{"formula": "Ga2Ir", "sg": "No. 225", "xc": "r2SCAN+rVV10", "bulk modulus B_0 [GPa]": 158}
{"formula": "ullmannite-type BiIrS", "case": "(2 1 0)-oriented surface", "xc": "r2SCAN", "E_surf [J/m²]": 0.99}
{"formula": "BeGe2N4Zn", "sg": "No. 82", "xc": "Boltzmann equation in the hybrid HSE06", "coherence fraction κ_C/κ_L at 300 K (HSE06, BTE) [%]": 0.00, "max/min LTC anisotropy at 300 K (DFT-HSE06 + BTE)": 1.22, "HSE06-BTE phonon thermal conductivity at 300 K, minimised over all directions [W/(m K)]": 48.50, "average phonon broadening relative to mode frequency at 300 K from the BTE with the HSE06 hybrid functional [%]": 0.30, "κ_l,avg (HSE06, T = 300 K) [W/(m K)]": 52.1}
{"formula": "ScSe2", "sg": "No. 12", "case": "temperature: 300, mass of: Sc, mass: 300.0", "xc": "Boltzmann equation in r2SCAN, with Sc's mass set to 300", "Tr(κ_ph)/3 at T = 300 K from the phonon Boltzmann equation at the r2SCAN level, with one atomic species assigned a different mass [W/(m K)]": 4.09, "phonon thermal conductivity κ_ph in the highest-κ direction at 300 K, from the Boltzmann equation with r2SCAN and a modified mass for one element [W/(m K)]": 5.37, "smallest principal component of the lattice thermal conductivity tensor at 300 K from the Boltzmann transport equation with r²SCAN and a modified mass for one element [W/(m K)]": 1.88, "ratio of κ_ph along the most conductive direction to that along the least conductive at 300 K with one element assigned a different mass (Boltzmann transport, r²SCAN meta-GGA)": 2.86, "direction-averaged κ_L at 300 K without isotope scattering (r2SCAN phonon BTE, modified atomic mass for one element) [W/(m K)]": 4.13, "mean fractional linewidth ⟨Γ/ω⟩ at T = 300 K from the phonon BTE (r2SCAN, one element assigned a different mass) [%]": 1.65}
{"formula": "AlC2Ta3 MAX phase", "xc": "r2SCAN", "bandwidth of hyperbolic dispersion [eV]": 0.00, "chroma C*": 5, "L*": 82, "a*": -4, "b*": 3, "lowest principal plasma energy [eV]": 1.59}
{"formula": "Cu2La2Sn", "sg": "No. 127", "xc": "r2SCAN", "density ρ [g cm⁻³]": 7.29, "energy relative to competing phases [meV atom⁻¹]": 68, "energy of cohesion [eV atom⁻¹]": 4.23, "total density of states (TDOS) at E_F [per eV per atom]": 0.56}
{"formula": "Cu2Ga2STe3", "sg": "No. 5", "xc": "HSE06", "calculated smallest direct band-gap energy E_g,dir [eV]": 1.42}
{"formula": "MgN5Zr4", "sg": "No. 87", "xc": "r2SCAN", "difference in reflectivity between polarization directions at a wavelength of 555 nm [points]": 21}
{"formula": "Mg3N4Tc", "sg": "No. 2", "xc": "r2SCAN", "magnetic moment [μ_B/atom]": 0.00}
{"formula": "Ag5CsS3", "sg": "No. 51", "case": "plane: (0 1 0), donors: 10, acceptors: 10, bias: 0.3, permittivity: 22.4", "xc": "HSE06 with spin-orbit coupling, on the junction's k-mesh", "calculated band gap of the junction material with spin-orbit coupling [eV]": 0.86}
{"formula": "MgSb2", "sg": "No. 98", "case": "(2 1 1)-oriented surface", "xc": "r2SCAN", "remark": "may be polar", "E_surf [J/m²]": 0.48}
{"formula": "As4HgSn2Zn", "sg": "No. 82", "xc": "Boltzmann equation in r2SCAN+rVV10", "remark": "without scattering by electrons", "max/min LTC anisotropy at 300 K (DFT-r2SCAN + BTE)": 1.09, "300 K lattice thermal conductivity (LTC) in the lowest-κ direction from r2SCAN Boltzmann transport calculations [W/(m K)]": 3.93, "average lattice thermal conductivity at 300 K (r2SCAN+rVV10) [W/(m K)]": 4.16}
{"formula": "Ti3Si", "sg": "P42/n", "case": "(121) surface", "xc": "PBEsol", "E_surf [J/m²]": 2.35}
{"formula": "O5Sn2W", "sg": "No. 14", "xc": "r2SCAN+rVV10", "shear modulus of elasticity [GPa]": 18, "tensile modulus [GPa]": 45}
{"formula": "B4MnTi3", "sg": "No. 47", "xc": "r2SCAN", "cell volume per atom [Å^3/atom]": 9.7}
{"formula": "Ge2O7Sc2", "sg": "No. 227", "xc": "PBE0", "ΔH_f [eV atom⁻¹]": -2.65}
{"formula": "K2O3Sn", "sg": "No. 62", "xc": "AMSET without the carriers' screening of phonons (r2SCAN's bands fitted to HSE06's, with spin-orbit coupling)", "AMSET-calculated electron mobility μ_e at 900 K [cm²/(V s)]": 5, "AMSET-calculated power factor (PF) at 900 K, maximised over electron concentration [μW/(cm K²)]": 1.7, "S (AMSET, n_e = 10¹⁹ cm⁻³, T = 900 K) [μV/K]": -329, "peak n-type ZT at 900 K with an assumed lattice thermal conductivity": 0.14, "AMSET-calculated n-type mobility at 900 K along the axis with the second-highest mobility [cm²/(V s)]": 5, "1/τ_POP (electrons, pure crystal, 900 K) [per ps]": 707.4}
{"formula": "AgCdK", "sg": "No. 74", "xc": "linear response in r2SCAN", "electron-phonon coupling constant λ": 0.32}
{"formula": "LaNiO6Te", "sg": "No. 5", "xc": "r2SCAN", "ΔH_f [eV atom⁻¹]": -1.94}
{"formula": "PdPtSi2", "sg": "No. 11", "xc": "Eliashberg theory (on r2SCAN's linear response, with PBEsol's spin-orbit correction)", "λ⟨ω²⟩ (r2SCAN, with any SOC correction) [meV²]": 164, "r2SCAN logarithmically averaged phonon energy ħω_log, with the spin-orbit coupling correction if any [meV]": 15.3}
{"formula": "HfIr4Mg3", "sg": "No. 123", "xc": "r2SCAN", "density ρ [g cm⁻³]": 13.80, "energy relative to competing phases [meV atom⁻¹]": 9, "energy of cohesion [eV atom⁻¹]": 5.65, "total density of states (TDOS) at E_F [per eV per atom]": 0.32}
{"formula": "chalcopyrite BeGeP2", "case": "temperature: 300, carriers: holes, doping: 19", "xc": "r2SCAN", "AMSET p-type PF_best/PF_worst at 300 K and the optimal doping for the best axis": 1.0, "peak p-type ZT at 300 K with an assumed lattice thermal conductivity": 0.73, "hole deformation potential Ξ_h [eV]": 2.2, "electronic dielectric constant supplied to AMSET": 9.6, "ε_static as supplied to AMSET": 10.7}
{"formula": "SeTe7Zn8", "sg": "No. 216", "xc": "an independent-particle absorption spectrum (r2SCAN, shifted to HSE06's gap)", "calculated offset of the absorption edge above E_g [eV]": 0.08}
{"formula": "BaLi2Pb3", "sg": "No. 191", "xc": "r2SCAN", "ΔH_f [eV atom⁻¹]": -0.51}
{"formula": "Y3As2Te", "sg": "I4/mmm", "xc": "r2SCAN", "ΔH_f [eV atom⁻¹]": -1.74}
{"formula": "CuHgS2", "sg": "No. 122", "xc": "r2SCAN", "bulk modulus B_0 [GPa]": 73}
{"formula": "HfO5Te", "sg": "No. 14", "xc": "r2SCAN", "shear modulus of elasticity [GPa]": 74, "tensile modulus [GPa]": 186}
{"formula": "AlCa3Sb3", "sg": "No. 62", "xc": "r2SCAN+rVV10", "calculated energy band gap [eV]": 0.57, "measured": "band gap 0.65 eV"}
{"formula": "Ga4SnSb2Te", "sg": "I-42m", "xc": "r2SCAN+rVV10", "LTC in the direction of easiest heat flow at 300 K from the phonon Boltzmann equation at the r2SCAN level [W/(m K)]": 14.91}
{"formula": "CuAu-type As2GaIn", "xc": "HSE06", "HSE06 lattice thermal conductivity in the a direction at 300 K from the phonon BTE [W/(m K)]": 23.39, "lattice thermal conductivity κ_b at 300 K from HSE06 BTE calculations [W/(m K)]": 23.39, "κ_L,c (300 K, BTE, HSE06) [W/(m K)]": 19.96, "Λ_50 at 300 K (phonon BTE, HSE06) [nm]": 239.7, "average lattice thermal conductivity without isotope scattering at 300 K from the Boltzmann transport equation using HSE06 [W/(m K)]": 22.36, "four-phonon scattering fraction for heat-carrying phonons at 300 K (BTE, HSE06) [%]": 11.0, "measured": "In0.5Ga0.5As (alloy, F-43m): thermal conductivity 5 W/(m K) (polycrystal, lattice part, minimum of the alloy series)"}
{"formula": "MoO6V3", "sg": "No. 146", "xc": "r2SCAN+U", "bulk modulus B_0 [GPa]": 216}
{"formula": "AlBN2Ti4", "sg": "No. 194", "xc": "r2SCAN", "cell volume per atom [Å^3/atom]": 11.8}